Ba2IrBiO6 (P-1) was studied in DFT-r2SCAN (remark: doubtful), where its density of states within about 0.4 eV of the Fermi level equals 0.302 states/eV per atom, its spin polarisation near the Fermi level equals -84.99 %, its shear modulus (Hill average) equals 39.64 GPa, its Young's modulus (Hill average) equals 108.5 GPa, its largest spin moment on one atom equals 0.994 μB and its Poisson's ratio (Hill average) equals 0.369.
Within SCAN, a neutral Li vacancy (6-fold site) in Li4CdP2 (R-3m) (28-atom cell) (remark: doubtful) is found to have a net spin moment of the cell of 0.261 μB and a largest spin moment on one atom of 0.036 μB.